DD-r2SCAN run on HfO2 in Pca21, Lu on Hf's site, net spin 1 μB at charge 0 and 0 μB at charge -1 (remark: the same atoms are lower as another defect; such values missed their lab check) finished: vertical emission energy for radiative electron capture at charge state 0 = 4.56 eV, vertical absorption energy for exciting a valence band electron to the defect at charge 0 = 2.31 eV